{"formula": "lead hafnate (PbHfO3)", "sg": "R3c, rhombohedral", "xc": "PBEsol", "photon energy at which the absorption coefficient reaches 10 μm⁻¹ [eV]": 3.429, "spectral reflectance at 589 nm [%]": 20.02, "n at 589 nm": 2.620, "extinction coefficient k at 589 nm": 0.000, "n at 193 nm": 2.306, "extinction coefficient k at 193 nm": 1.980}
{"formula": "RbTaF6", "sg": "R-3m", "xc": "DD-r²SCANH", "photon energy at which the absorption coefficient reaches 10 μm⁻¹ [eV]": 12.67, "spectral reflectance at 589 nm [%]": 2.463, "n at 589 nm": 1.372, "extinction coefficient k at 589 nm": 0.000, "n at 193 nm": 1.413, "extinction coefficient k at 193 nm": 0.000}
{"formula": "PSeCl", "sg": "P21/m", "case": "on the lattice of AsSeCl", "xc": "vdW-DF2", "photon energy at which the absorption coefficient reaches 10 μm⁻¹ [eV]": 1.874, "spectral reflectance at 589 nm [%]": 41.70, "n at 589 nm": 4.394, "extinction coefficient k at 589 nm": 1.028, "n at 193 nm": 0.606, "extinction coefficient k at 193 nm": 1.765}
{"formula": "Pb5S2SeTe2", "sg": "I4mm, tetragonal", "xc": "HSE06", "remark": "doubtful", "photon energy at which the absorption coefficient reaches 10 μm⁻¹ [eV]": 1.534}
{"formula": "HfSn4S4Se6", "sg": "P3m1, trigonal", "xc": "DD-RSH-CAM", "photon energy at which the absorption coefficient reaches 10 μm⁻¹ [eV]": 2.566, "spectral reflectance at 589 nm [%]": 28.35, "n at 589 nm": 3.275, "extinction coefficient k at 589 nm": 0.083, "n at 193 nm": 2.671, "extinction coefficient k at 193 nm": 2.258}
{"formula": "LiBSe2", "sg": "I-42d", "xc": "DD-r²SCANH", "photon energy at which the absorption coefficient reaches 10 μm⁻¹ [eV]": 5.025, "spectral reflectance at 589 nm [%]": 17.45, "n at 589 nm": 2.435, "extinction coefficient k at 589 nm": 0.000, "n at 193 nm": 3.111, "extinction coefficient k at 193 nm": 1.565}
{"formula": "AgGaSO", "sg": "Pc, monoclinic", "case": "50% unlike-species pairs, P1 ordering", "xc": "B1WC", "photon energy at which the absorption coefficient reaches 10 μm⁻¹ [eV]": 3.115, "spectral reflectance at 589 nm [%]": 19.46, "n at 589 nm": 2.570, "n at 193 nm": 2.330, "extinction coefficient k at 193 nm": 1.244}
{"formula": "InB3N2P2", "sg": "Pmm2", "case": "+3% biaxial strain in the (010) plane", "xc": "GW (G0W0 from HSE06)", "photon energy at which the absorption coefficient reaches 10 μm⁻¹ [eV]": 1.271, "spectral reflectance at 589 nm [%]": 33.14, "n at 589 nm": 3.130, "extinction coefficient k at 589 nm": 1.293, "n at 193 nm": 2.173, "extinction coefficient k at 193 nm": 0.724}
{"formula": "LaAlSe2", "sg": "Cm, monoclinic", "case": "at 1.5 gigapascals", "xc": "MS2", "photon energy at which the absorption coefficient reaches 10 μm⁻¹ [eV]": 1.431, "spectral reflectance at 589 nm [%]": 43.72, "n at 589 nm": 4.083, "extinction coefficient k at 589 nm": 1.784, "n at 193 nm": 1.916, "extinction coefficient k at 193 nm": 2.270}
{"formula": "cinnabar-type cadmium telluride", "xc": "r²SCAN", "photon energy at which the absorption coefficient reaches 10 μm⁻¹ [eV]": 2.393, "spectral reflectance at 589 nm [%]": 33.60, "n at 589 nm": 3.740, "extinction coefficient k at 589 nm": 0.254, "n at 193 nm": 1.191, "extinction coefficient k at 193 nm": 2.039, "measured": "CdTe (F-43m): refractive index 2.67 (at 2000 nm)"}
{"formula": "NaYSSe", "sg": "R3m, rhombohedral", "case": "shear strain of +4.5% between the [0001] and [1-100] directions", "xc": "HSE06", "photon energy at which the absorption coefficient reaches 10 μm⁻¹ [eV]": 3.943, "spectral reflectance at 589 nm [%]": 16.36, "n at 589 nm": 2.358, "extinction coefficient k at 589 nm": 0.000, "n at 193 nm": 2.589, "extinction coefficient k at 193 nm": 1.140}
{"formula": "Cu2CoI4", "sg": "Fmm2", "case": "+2.25% biaxial strain in the (001) plane", "xc": "r²SCAN", "photon energy at which the absorption coefficient reaches 10 μm⁻¹ [eV]": 1.299, "spectral reflectance at 589 nm [%]": 14.74, "n at 589 nm": 2.072, "extinction coefficient k at 589 nm": 0.532, "n at 193 nm": 2.528, "extinction coefficient k at 193 nm": 1.130}
{"formula": "BaLa2PbO6", "sg": "R-3, rhombohedral", "xc": "TASK", "photon energy at which the absorption coefficient reaches 10 μm⁻¹ [eV]": 3.950, "spectral reflectance at 589 nm [%]": 10.84, "n at 589 nm": 1.981, "extinction coefficient k at 589 nm": 0.000, "n at 193 nm": 2.755, "extinction coefficient k at 193 nm": 0.741}
{"formula": "SO3", "sg": "P21/c", "xc": "rev-vdW-DF2", "photon energy at which the absorption coefficient reaches 10 μm⁻¹ [eV]": 6.040, "spectral reflectance at 589 nm [%]": 7.924, "n at 589 nm": 1.784, "extinction coefficient k at 589 nm": 0.000, "n at 193 nm": 2.450, "extinction coefficient k at 193 nm": 0.265}
{"formula": "KFeF6", "sg": "R-3, rhombohedral", "case": "in the unit cell of KOsF6", "xc": "DD-r²SCANH", "remark": "doubtful: the result may have an error that comes from the set-up or the analysis", "photon energy at which the absorption coefficient reaches 10 μm⁻¹ [eV]": 5.718, "spectral reflectance at 589 nm [%]": 5.008, "n at 589 nm": 1.577, "extinction coefficient k at 589 nm": 0.000, "n at 193 nm": 1.746, "extinction coefficient k at 193 nm": 1.280}
{"formula": "C2H3AuClN", "sg": "P21/m, monoclinic", "xc": "DD-PBE0", "photon energy at which the absorption coefficient reaches 10 μm⁻¹ [eV]": 5.763, "spectral reflectance at 589 nm [%]": 8.528, "n at 589 nm": 1.825, "extinction coefficient k at 589 nm": 0.000, "n at 193 nm": 2.372, "extinction coefficient k at 193 nm": 0.718}
{"formula": "Ba2AsTaO6", "sg": "Fm-3m, cubic", "xc": "r²SCAN", "photon energy at which the absorption coefficient reaches 10 μm⁻¹ [eV]": 3.142, "spectral reflectance at 589 nm [%]": 19.11, "n at 589 nm": 2.553, "extinction coefficient k at 589 nm": 0.000, "n at 193 nm": 1.955, "extinction coefficient k at 193 nm": 1.450}
{"formula": "4H-ZnS", "sg": "P63mc", "case": "+1% biaxial strain in the (11-20) plane, other dimensions held", "xc": "GW (G0W0 from r²SCAN)", "photon energy at which the absorption coefficient reaches 10 μm⁻¹ [eV]": 4.685, "spectral reflectance at 589 nm [%]": 16.10, "n at 589 nm": 2.340, "extinction coefficient k at 589 nm": 0.000, "n at 193 nm": 3.043, "extinction coefficient k at 193 nm": 1.257, "measured": "unstrained ZnS (sphalerite, F-43m): refractive index 2.35 (at 589 nm)"}
{"formula": "HfPtS3Te", "sg": "P3m1, trigonal", "case": "uniaxially strained by +4.5% along [0001]", "xc": "HSE12s", "photon energy at which the absorption coefficient reaches 10 μm⁻¹ [eV]": 1.916, "n at 193 nm": 2.790, "extinction coefficient k at 193 nm": 1.738}
{"formula": "CP2OSe2", "sg": "P212121, orthorhombic", "xc": "r²SCAN+D3(BJ)", "photon energy at which the absorption coefficient reaches 10 μm⁻¹ [eV]": 1.423, "spectral reflectance at 589 nm [%]": 21.29, "n at 589 nm": 2.472, "extinction coefficient k at 589 nm": 0.712, "n at 193 nm": 1.836, "extinction coefficient k at 193 nm": 1.104}
{"formula": "spinel nickel germanate", "case": "at 7.5 gigapascals", "xc": "HSE06", "photon energy at which the absorption coefficient reaches 10 μm⁻¹ [eV]": 5.340, "spectral reflectance at 589 nm [%]": 9.977, "n at 589 nm": 1.923, "extinction coefficient k at 589 nm": 0.000, "extinction coefficient k at 193 nm": 0.482}
{"formula": "Y2ZnSnO6", "sg": "C2/m, monoclinic", "case": "at 2.5 gigapascals", "xc": "PBEsol", "photon energy at which the absorption coefficient reaches 10 μm⁻¹ [eV]": 4.393, "spectral reflectance at 589 nm [%]": 14.57, "n at 589 nm": 2.234, "extinction coefficient k at 589 nm": 0.000, "n at 193 nm": 2.734, "extinction coefficient k at 193 nm": 1.070}
{"formula": "AgH2OCl", "sg": "Pmma, orthorhombic", "xc": "MGGAC", "photon energy at which the absorption coefficient reaches 10 μm⁻¹ [eV]": 4.783, "spectral reflectance at 589 nm [%]": 8.114, "n at 589 nm": 1.797, "extinction coefficient k at 589 nm": 0.000, "n at 193 nm": 1.928, "extinction coefficient k at 193 nm": 0.506}
{"formula": "BaSrO4", "sg": "C2/m", "xc": "sX-LDA", "photon energy at which the absorption coefficient reaches 10 μm⁻¹ [eV]": 5.939, "spectral reflectance at 589 nm [%]": 8.646, "n at 589 nm": 1.833, "extinction coefficient k at 589 nm": 0.000, "n at 193 nm": 2.134, "extinction coefficient k at 193 nm": 0.301}